Simulation summary

defect chalcopyrite CdGa₂Se₄ | a model fitted to full electron-phonon transport (PBEsol, on bands fitted to HSE06's) | optimal orientation-averaged n-type S²σ from a model fitted to full e-ph matrix elements 5.6 μW/(cm K²)
CaLu₂O₄ (Pnma, #62), (302) surface | DFT-r2SCAN | γ_surf 1.3 J m-2
In₄Te₃ (Pnnm, #58) | r2SCAN+rVV10 | average sound velocity vm 1.84 km s⁻¹ | fastest elastic wave speed in any crystal direction 3.41 km s⁻¹ | minimum sound velocity over all directions 1.15 km s⁻¹ | Zac (polycrystalline) 18.4 MRayl | minimum lattice thermal conductivity at 300 K (Cahill model) 0.34 W m⁻¹ K⁻¹
Tl₂Cu₂ZrS₄ (C2/m, #12) | r2SCAN+rVV10 | formation energy -0.9 eV per atom
DySc2Bi (Cmcm) | DFT-r2SCAN | atomic volume 26 Å^3/atom
HgTeSe₂ (C2/m, #12) | rev-vdW-DF2 | magnetic moment per atom 0.0 μ_B/atom
orthorhombic CrVO₄ (Cmcm, #63) | harmonic phonons in HSE06 (as a correction to r2SCAN's, with PBEsol+U's Born charges) | ⟨ωph⟩ (HSE06) 440 cm^-1 | HSE06 zero-point energy 81.8 meV per atom | wavenumber of the softest cell-doubling phonon with the HSE06 hybrid functional (negative when imaginary) 99 cm^-1 | highest phonon wavenumber from the HSE06 hybrid functional 1051 cm^-1 | rms vibrational amplitude of vanadium along a single axis at 0 K with the HSE06 hybrid functional 0.0357 angstrom | average force constant of vanadium (HSE06) 815 N/m
Ag₂CdGeTe₄ (I4̄, #82) | r2SCAN+rVV10 | G-modulus 14 GPa | Young's modulus of elasticity 37 GPa
LiSiB (F4̄3m, #216) | DFT-r2SCAN | magnetic moment per atom 0.0 μ_B/atom
Sr2PrSbO6 (Fm-3m) | DFT-HSE06 (remark: 4f levels left out) | calculated Eg^dir 5.06 eV
Os₂Be₂Al (P4/mbm, #127) | OFR2 | atomic volume 11 Å^3/atom
MgZn₃Te₄ (I4̄2m, #121), compare: mixture | LDA against the same mixture relaxed again | ΔE_LDA vs. competing-phase mixture 14 meV per atom
HfPdAu₂ (Pmmn, #59), (021) surface | DFT-r2SCAN | γ_surf 1.4 J m-2
GaSi₃C₃N (Pm, #6) | DFT-HSE06 | calculated Eg^dir 4.22 eV
GeSeS (P21/c) | r2SCAN+D4 | mass per unit volume 3.89 g/cm³ | signed distance to the hull of all other phases (positive above) 6 meV per atom; vs observed: GeSeS (α): density 4 g/cm³
Sc₄AsTe₃ (P6₃/mmc, #194) | DFT-r2SCAN | atomic volume 24 Å^3/atom